Calculated properties

| crystal | symmetry | system | theory | result |
|---|---|---|---|---|
| titanium oxide TiO2 | P6222, hexagonal | +2% biaxial (10-10) strain at constant perpendicular cell length | DFT (PBE) | mean distance to the nearest neighbour 1.838 Å; shortest distance from O to its first shell of neighbours 1.837 Å; longest distance from O to its first shell of neighbours 1.842 Å |
| titanium ruthenium phosphide TiRuP | P-62m, hexagonal | constrained to the ScRuP lattice | DFT (PBEsol) | mean distance to the nearest neighbour 2.512 Å; mean distance from the Ti site to its 11 nearest neighbours 2.800 Å |